Simulation summary

formula  symmetry  case  theory  remark  result
TaC  Fm-3m  Si randomly substituted for Ta, 5.8 per 100 lattice sites, or 12% of the Ta sites  r2SCAN on PBEsol geometries  -  approximate relative contribution of tantalum to the PDOS at E_F 80 %; approximate relative contribution of carbon to the PDOS at E_F 16 %; approximate relative contribution of silicon to the PDOS at E_F 3 %
metal-ferroelectric-metal stack of (001)-oriented P4mm BaTiO3 and Pt(001) electrodes at zero bias  -  17 cation planes thick, ending in TiO2, at -2% biaxial strain, fcc Pt strained to fit the film, abrupt single-domain model  r2SCAN+rVV10  this method missed its lab check; sensitive to the k-mesh; carriers spilled into the film in r2SCAN+rVV10, so barriers and fields reflect a pinned band edge, not the interface; includes any change in the interface's bonding  change in electron Schottky barrier height on polarization reversal (P away from minus toward the electrode) 0.78 eV; change in electron barrier height on polarisation reversal (away from the electrode minus towards it, rescaled to a thick film) 0.92 eV; effective screening length λ_eff 0.090 Å
β-Si3N4(0001) with 6.0 NH2 and 6.0 NH per nm²  -  etch step (*N)2(*NH)Si(NH2) + HF(g) → (*N)2SiF(NH2)···*NH2 (HF adding across the Si-N back bond (to *NH), with a neighbouring group of the surface as the proton's relay), 1.50 nm² cell  rev-vdW-DF2//r2SCAN+rVV10  r2SCAN+rVV10 missed its lab check on barriers  energy barrier from the adsorbed state 1.33 eV; TS energy relative to separated reactants 0.59 eV; E_b,rev 0.26 eV
gas-phase dissociative electron attachment e⁻ + ZrF4(NCMe) → ZrF4⁻ + MeCN  -  NCMe: acetonitrile  ωB97M-V//ωB97X-D3(BJ)  not checked against measurements  thermochemical threshold E_th(0 K) 0.21 eV
*CH2CH → *CH2C + *H on theta-CuAl2(001) (Al-terminated)  -  -  harmonic transition-state theory on r2SCAN+rVV10//rev-vdW-DF2  the same calculation in rev-vdW-DF2 missed its lab check on barriers  lg(k_fwd/s⁻¹) at 200 °C 0.5; lg(k_fwd/s⁻¹) at 300 °C 2.8; lg(k_fwd/s⁻¹) at 400 °C 4.4; 300 °C reverse rate constant per site at unit coverages, log10(k/s⁻¹) 9.5
bare monoclinic ZrO2(-111)  -  ordered monolayer of the carboxylic acid C11H5F17O2 (R-COOH → RCOO* + H*, R = 1H,1H,2H,2H-perfluorodecyl, H* on a surface anion), 2.25 molecules per nm², 1 per cell  BEEF-vdW on rev-vdW-DF2 geometries  this kind of calculation missed its lab check; such changes were mostly too negative  ΔWF upon coating (vacuum-level offset, band bending not included) 0.20 eV
amorphous HfO2 with 6.7 OH per nm²  -  reaction [C6H6N]* + MoCl5 → Cl* + [C6H6N]MoCl4 at a full inhibitor layer of aniline (bound by aniline + OH* → C6H6N* + H2O; 4.2 per nm²), less one molecule per cell,, 1.19 nm² cell  HSE06-D3(BJ)//r2SCAN+rVV10  not checked against measurements; one patch of a glass that a learned potential made  TS energy relative to separated reactants -1.14 eV; reaction barrier from the adsorbed state 0.84 eV; reaction energy to the fully separated products, referenced to the separated reactants -0.85 eV
dehydrogenation of H2O* to OH* by adsorbed N,N'-dimethylacetamidinate to form the adsorbed amidine on Ru(10-15)  -  HMe-amd: N,N'-dimethylacetamidine, Me-amd: N,N'-dimethylacetamidinate  rev-vdW-DF2  this method missed its lab check; no saddle, as the path falls straight to the products  activation energy along the proposed path, from separately adsorbed reactants 0.36 eV